First-principles data

A (110) film of Co5Pt4 (about 11 Å thick ({100} on the underlying cubic axes)) was studied in PBEsol, where its calculated band gap equals 0.00 eV.
Within PBEsol, the (0001) surface plane of rhombohedral Ti4Ir2Co intermetallic in #166 (13.8 Å thick) is found to have a calculated band gap of 0.00 eV.